Computed values

1. gaseous CH3NCNCH3, 10 Pa in 100 Pa of N2: unimolecular rate theory on r²SCAN-D4//PBE0-D3(BJ) (remark: the same calculation in ωB97M-V missed its lab check on main-group rates; faster routes may be missing) log10 of an upper bound on the total one-step unimolecular decomposition rate in s⁻¹ at 100 °C -19.0, log10 of an upper bound on the total one-step unimolecular decomposition rate in s⁻¹ at 200 °C -11.1, log10 of an upper bound on the total one-step unimolecular decomposition rate in s⁻¹ at 300 °C -6.0, log10 of an upper bound on the total one-step unimolecular decomposition rate in s⁻¹ at 400 °C -2.6, lower bound on decomposition temperature T_dec, defined by a total one-step unimolecular rate of 0.01 s⁻¹ 425 °C
2. gaseous CH3NC(CH3)NCH2, 10 Pa in 100 Pa of N2: unimolecular rate theory on PBE0-D3(BJ) (remark: the same calculation in ωB97M-V missed its lab check on main-group rates; faster routes may be missing) log10 of an upper bound on the total one-step unimolecular decomposition rate in s⁻¹ at 100 °C -23.6, log10 of an upper bound on the total one-step unimolecular decomposition rate in s⁻¹ at 200 °C -14.5, log10 of an upper bound on the total one-step unimolecular decomposition rate in s⁻¹ at 300 °C -8.5, log10 of an upper bound on the total one-step unimolecular decomposition rate in s⁻¹ at 400 °C -4.4, lower bound on decomposition temperature T_dec, defined by a total one-step unimolecular rate of 0.01 s⁻¹ 475 °C
3. gaseous Rh(cod)Cp, 10 Pa in 100 Pa of N2, cod: 1,5-cyclooctadiene: unimolecular rate theory on CCSD(T)//PBE0-D3(BJ) (remark: the same calculation in ωB97M-V missed its lab check on main-group rates; faster routes may be missing; the fastest channel needs a change of spin, so may be far slower) log10 of an upper bound on the total one-step unimolecular decomposition rate in s⁻¹ at 100 °C -33.8, log10 of an upper bound on the total one-step unimolecular decomposition rate in s⁻¹ at 200 °C -22.4, log10 of an upper bound on the total one-step unimolecular decomposition rate in s⁻¹ at 300 °C -15.0, log10 of an upper bound on the total one-step unimolecular decomposition rate in s⁻¹ at 400 °C -9.7, lower bound on decomposition temperature T_dec, defined by a total one-step unimolecular rate of 0.01 s⁻¹ 635 °C
4. gaseous MoOF, 10 Pa in 100 Pa of N2: unimolecular rate theory on ωB97M-V//PBE0-D3(BJ) (remark: this method missed its lab check on main-group rates) log10 of an upper bound on the total one-step unimolecular decomposition rate in s⁻¹ at 100 °C -71.7, log10 of an upper bound on the total one-step unimolecular decomposition rate in s⁻¹ at 200 °C -54.5, log10 of an upper bound on the total one-step unimolecular decomposition rate in s⁻¹ at 300 °C -43.3, log10 of an upper bound on the total one-step unimolecular decomposition rate in s⁻¹ at 400 °C -35.5